{"formula": "Sb5Se", "sg": "Cm", "xc": "r²SCAN", "volume [Å³/atom]": 29.5}